ωB97X-D3(BJ) gives gaseous InO (name: indium monoxide) a zero-point energy of 0.032 eV and a harmonic vibrational frequency of 517 1/cm.
HISS predicts that the Ru_Hf defect in m-HfO₂ (net spin 1 μB at charge -3 and 0 μB at charge -4, in a metastable form at charge -3) (remark: one charge is never the lowest (negative U); a lower electronic state was found; such values missed their lab check) has a vertical optical transition energy for electron ionization at q = -4 of 2.79 eV.
rev-vdW-DF2 gives W in place of one Ir atom 2.2 Å below the Ir(111) surface a height of W relative to the top atomic plane of the clean surface of -2.12 angstrom, an off-site displacement of W of 0.06 angstrom, a W–Ir nearest-neighbour distance of 2.64 angstrom, an AIM atomic charge q_W of 1.29 e and a maximum host-atom displacement of 0.04 angstrom.
r2SCAN + spin-orbit coupling gives skutterudite Ru₄SrSb₁₂ (r2SCAN structure) a resistivity–mean free path product, constant-λ approximation of 59.0 ×10⁻¹⁶ Ω m².
r2SCAN on r2SCAN+rVV10 geometries predicts that a Si atom (in ClSi; bonded to Cl, and to 3 Ru of the surface) of reacted SiCl2 (split into ClSi (on Ru) and Cl (on Ru)) on bare Ru(0001) (coverage 0.99 per nm²) (remark: other products may be lower) has a Bader atomic charge q(Si) in the electronic ground state of 1.22 e, a Si Bader charge (core-hole state, incl. hole charge) of 0.35 e and a change in adsorbate Bader electron population from the ground state to the core-hole state (overestimates electron transfer) of 1.65.
PBE0-D3(BJ)/SMD//B3LYP-D4 with 12 explicit outer waters gives the aqueous equilibrium [Ti(H2O)7]⁴⁺ ⇌ [Ti(OH)(H2O)5]³⁺ + H2O + H⁺ (remark: the same calculation in ωB97M-V/SMD missed its lab check; the method's mean absolute error on like measurements is 2.2 log units) a pK_a at 25 °C of -16.5.
ωB97X-D3(BJ) gives the reactant complex of the gas-phase ligand exchange MoOF4 + SiH3N(CH3)2 → MoO(N(CH3)2)F3 + SiH3F (singlet) a ΔS(298 K, 1 bar) relative to separated reactants of -187.5 J/(mol K) and a Hirshfeld fragment charge (first reactant) of -0.11 e.
B2GP-PLYP-D3(BJ)//ωB97X-D3(BJ) predicts that the gas-phase dissociative ionization e⁻ + RhI3 → RhI2⁺ (rearranged) + I + 2 e⁻ (remark: not checked against measurements; includes a large, rough spin-orbit shift; a ground state's spin is unsure) has a 0 K thermochemical threshold energy of 10.87 eV.